{"compound": "AuPTe2O8", "space_group": "P2", "method": "LDA", "remark": "doubtful", "electron effective mass m* [m_0]": 1.20}